Formula; Symmetry; Case; Theory; Density of states within about 0.2 eV of the Fermi level [states/eV per atom]
TiWO₅; Amm2, no. 38; biaxial ε_∥ = -1.2%, (010) plane; vdW-DF; 0.081
Si₅C₃Ge₂; I-4m2, no. 119; biaxially strained by +1.6% in the (001) plane, cell otherwise fixed; PBE+SOC; 0.197